Simulation summary

ωB97M-V/C-PCM//B3LYP-D4 predicts that the aqueous cleavage of the Si-H bond of Si(GeH3)(OH)2-H (a cluster model of SiGe) by HF2⁻ (3 further explicit waters, etchant at 1 mol/L, associative path) (remark: this method missed its lab check) has a Gibbs energy barrier at 25 °C (largest rise from the reactants or any minimum reached first) of 54.0 kJ/mol and a log10 of the Eyring rate per bond in s⁻¹ (25 °C, 1 mol/L of etchant) of 3.3.

harmonic transition-state theory on r2SCAN+rVV10//rev-vdW-DF2 gives SiH$_2$F* → SiHF* + H* on Ir(211) (remark: the same calculation in rev-vdW-DF2 missed its lab check on barriers; the saddle is mainly another motion than the bond's breaking) a log10 of the backward rate constant in s⁻¹ (300 °C, per site at unit coverages) of -1.7.

DFT-LDA predicts that Si-doped tetragonal HfO$_2$ (P42/nmc) with 6.25% of the cation sites substituted (clamped to the polar phase's (111) plane at +2% biaxial strain, in its own lowest orientation, one quasi-random Hf30Si2O64 cell) (remark: not checked against measurements; the tetragonal cell is distorted, and is tetragonal only on average) has a calculated band gap (counting any defect levels) of 4.40 eV.

ωB97M-V//ωB97X-D3(BJ) predicts that gaseous IrOF4 (name: tetrafluorooxoiridium) has an electronic energy of the quartet relative to the doublet of 0.22 eV.

LC-ωPBE-D3(BJ)/SMD//B3LYP-D4 gives the aqueous cleavage of the Si-O bond of SiF3-OSiH3 (a cluster model of SiO2) by water (helped by NH3) (3 further explicit waters, etchant at 1 mol/L, associative path) (remark: this method missed its lab check; in ωB97M-V/SMD it lies below a neighboring minimum, so is no barrier from that side) a Gibbs energy of the second transition state relative to the separated reactants (2 H transfers, 25 °C) of -1.4 kJ/mol and a Gibbs energy of the fifth transition state relative to the separated reactants (Si-O breaks, 25 °C) of 0.9 kJ/mol.

r2SCAN meta-GGA predicts that an O atom (bonded to 3 Zn; 2.74 Å from the defect) at an O vacancy holding one H (charge -1; as H on metal; the missing O was bonded to 1 Ga and 3 Zn; nearest metals Ga at 1.7 Å, Zn at 2.0 Å, Zn at 2.7 Å, Zn at 3.1 Å and Zn at 3.2 Å) in amorphous In-Ga-Zn oxide (In:Ga:Zn = 1:3:6) (remark: not checked against measurements; a learned potential made the glass; it may ionize in a larger cell; metals trap two of the electrons, and in HSE06 such forms are almost never as stable as charge +1; without the cell's charged background, about 0.2 eV higher per unit of positive charge; with the core hole its sign may differ) has an initial-state O 1s binding-energy shift (relative to its element's mean in the defect-free film) of -0.27 eV and an initial-state O 1s binding-energy shift (relative to the same atom without the defect) of 0.05 eV.

r2SCAN+rVV10 gives the etch step (*O)3Si(OH) + H2O(g) + NH3(g) → (*O)2Si(OH)2 + *OH + NH3(g) (H2O breaking the Si-O back bond, with NH3 as the proton's relay) on amorphous SiO2 with 4.1 OH per nm² (at the Si that starts bonded to O at 1.59, O at 1.62, O at 1.64 and O at 1.65 Å, whose 1.62 Å bond breaks, 1.45 nm² cell) (remark: one patch of a glass that a learned potential made; one site of one small amorphous model; the surface is metastable, as it has a lower form) a change in the cell's outward dipole (after the step, with any gaseous product gone, from the surface before the step) of 0.03 e Å.

RPBE-D3//r2SCAN+rVV10 gives EtCOOH adsorbed on bare Cu2O(111) (coverage 0.81 per nm², intact) an adsorption energy (negative if bound) of -1.40 eV.

HSE06 on r2SCAN geometries gives an O atom (bonded to 2 Ga and 1 Zn; 2.65 Å from the defect) at an O vacancy (charge 0; the missing O was bonded to 2 In and 1 Ga; nearest metals Ga at 1.5 Å, In at 1.8 Å, In at 2.4 Å, Zn at 3.2 Å and Zn at 3.2 Å) in amorphous InGaZnO$_4$ quenched at 3 K/ps (remark: such values missed their lab check; a learned potential made the glass) a quadrupole coupling C_Q of ¹⁷O of 5.35 MHz.

rev-vdW-DF2 gives CH$_3$CHOH adsorbed on the Co(0001) surface (remark: this method missed its lab check) a formation energy (against CH4(g), H2O(g) and H2(g)) of 1.67 eV.

B2GP-PLYP-D3(BJ)//ωB97X-D3(BJ) gives the gas-phase ion-pair formation e⁻ + Si(tBu)F3 → Si(tBu)F2⁺ + F⁻ + e⁻ (remark: not checked against measurements) a thermochemical threshold energy at 0 K of 10.86 eV.

optB88-vdW//rev-vdW-DF2 gives Si$_3$H$_8$* → SiH$_3$SiH$_2$* + SiH$_3$* on Si-terminated CoSi$_2$(111) with 16.1 preadsorbed Si atoms/nm² (1.12 nm² cell) (remark: not checked against measurements) a reaction energy (each species adsorbed separately) of -1.15 eV.

r2SCAN+rVV10 gives (cyclopentadienyl)tris(dimethylamido)hafnium adsorbed on a full inhibitor layer of 2,2,6,6-tetramethyl-3,5-heptanedione (enol) (bound by Hthd → C11H19O2* + ½ H2; 1.3 per nm²) on bare W(110) slab (1.48 nm² cell) (remark: not checked against measurements) a molecular adsorption energy (negative if bound) of -0.78 eV.

HSE06 on r2SCAN geometries predicts that the I3 (T2) stacking fault on (0001) in CdS (cadmium monosulfide) in #186 has a step in an electron's potential energy across the fault (going towards the cation face) of -0.082 eV.

ωB97M-V//ωB97X-D3(BJ) predicts that loss of neutral H$_2$O from TiCl$_4$(OH$_2$)⁻ to form TiCl$_4$⁻ in the gas phase (remark: not checked against measurements) has a dissociation energy at 0 K of 0.32 eV.

HSE06 hybrid DFT predicts that Se incorporated on the O sublattice in α-aluminum(III) oxide (net spin 1 μB at charge +5 and 0 μB at charge +4) (remark: it has rearranged away from the named sites; an unsure charge correction; such energies were too low in their lab check) has a vertical emission energy if radiative (electron capture at charge +5) of 5.73 eV and a vertical photoionization energy (hole release from charge +5) of 2.39 eV.